gaseous GeCl2(OiPr), name: dichloro(isopropoxo)germanium / ωB97X-D3(BJ) / Hirshfeld spin population on the isopropoxo ligand 0.15